Simulation summary

| Formula | Symmetry | System | Method | Remark | Result |
|---|---|---|---|---|---|
| Ru2CoAl3 | No. 69 | substitutional Zn impurity at the Al site (next to 2 Co and 6 Ru), 1 in 12 | SCAN+rVV10 | doubtful: it includes the strain energy of another functional's geometry | substitutional energy 2.02 eV |
| TiGeTe6 | No. 12 | two-dimensional structure, 1 layer | rVV10 | - | cleavage energy 0.40 J m-2 |
| Na2PtTe2 | No. 36 | substitutional P impurity at the Te site (5-fold site), 1 in 12 | DFT-PBEsol | doubtful: the moment doesn't fit the electron count, so bands are partly filled on this k-mesh | M_tot per cell 0.778 μB; largest local spin magnetic moment μ_spin 0.188 μB |
| Cr2Ga2Se3S3 | No. 8 | - | optB88-vdW | - | largest local spin magnetic moment μ_spin 2.915 μB |